Computed values

[r2SCAN] Cu₂V₂O₇ (space group P1̄), (010) facet, O-terminated, with O and Cu₂O beneath: surface energy = 0.56 J/m2
[r²SCAN+rVV10] K₂AuSb (space group Cmcm), (310) facet, terminated by a half-occupied layer of K, with Sb, a half-occupied layer of K and 2 Au beneath: surface energy = 0.38 J/m2